Simulation summary

When Cu2ZnGa2Se2S3 (space group Cm) is calculated with DFT-HSE06 (remark: doubtful: it includes the strain energy of another functional's geometry), the alloy formation enthalpy from the Cm parent compounds Cu2ZnGa2S5 and Cu2ZnGa2Se5 is 7.685 meV per atom.

We ran DFT-HSE06 on Cu2ZnGa2Se3S2 (space group Cm) (remark: doubtful: it includes the strain energy of another functional's geometry) and found that its alloy formation enthalpy from the Cm parent compounds Cu2ZnGa2S5 and Cu2ZnGa2Se5 is -0.224 meV per atom.